Calculated properties

With LDA on PBEsol geometries, we obtain for randomly placed Al vacancies in RuAl in Pm-3m (11.8 per 100 lattice sites, or 24% of the Al sites, begun with parallel moments) (remark: relaxed without spin) a mean size of an atom's magnetic moment of 0.00 μB and a largest size of an atom's magnetic moment of 0.00 μB.
Calculations on randomly distributed substitutional Co on Cu sites in Cu (copper) in Fm-3m (concentration of 12.0 per 100 lattice sites, magnetic moments initialized parallel) with DFT-PBEsol (remark: from only two cells) yield a mean size of an atom's magnetic moment of 0.16 μB and a largest size of an atom's magnetic moment of 1.53 μB.
With DFT-PBEsol, we obtain for randomly placed Ni atoms on Si sites in Ni2Si in Pnma (6.2 per 100 lattice sites, or 19% of the Si sites, begun with parallel moments) a mean size of an atom's magnetic moment of 0.00 μB and a largest size of an atom's magnetic moment of 0.04 μB.
Calculations on the amorphous phase of Co50Mo50 (melt-quench amorphous model, starting magnetic order ferromagnetic) with DFT-PBEsol (remark: a learned potential made the glass) yield a mean size of an atom's magnetic moment of 0.06 μB and a largest size of an atom's magnetic moment of 1.00 μB.
With DFT-PBEsol, we obtain for randomly placed interstitial O atoms in CoSi in P213 (12.0 per 100 lattice sites, begun with parallel moments) (remark: a cell changed shape, which a film might not allow; not fully relaxed) a mean size of an atom's magnetic moment of 0.02 μB and a largest size of an atom's magnetic moment of 0.63 μB.
With r2SCAN on PBEsol geometries, we obtain for randomly distributed substitutional Mn on Ru sites in Ru (ruthenium) in P63/mmc (concentration of 12.0 per 100 lattice sites, magnetic moments initialized parallel) (remark: some moments ended antiparallel, which may not be the lowest order; this functional tends to overestimate metals' moments) a mean size of an atom's magnetic moment of 0.49 μB and a largest size of an atom's magnetic moment of 2.94 μB.